First-principles data

low-density a-InGaZnO4 model with ρ = 4.75 g·cm⁻³, nearest metal to an H on metal at an O vacancy holding two H (charge 0)
functional: LAK on r²SCAN geometries
remark: such values missed their lab check; a learned potential made the glass
average absolute value of e²qQ/h (C_Q) for ⁶⁷Zn at 5 such sites occupied by zinc: 19.7 MHz
smallest absolute ⁶⁷Zn NQCC (C_Q) of 5 sites with Zn in that position: 8.8 MHz
highest absolute value of C_Q(⁶⁷Zn) across 5 Zn-occupied sites: 29.8 MHz
spread (1 s.d.) in the absolute value of the nuclear quadrupole coupling constant C_Q of ⁶⁷Zn among 5 sites where the atom is zinc: 8.4 MHz
average magnitude of C_Q(⁷¹Ga) over 6 such Ga sites: 23.2 MHz
⁷¹Ga QCC magnitude (C_Q), min. of 6 sites where the metal is Ga: 10.4 MHz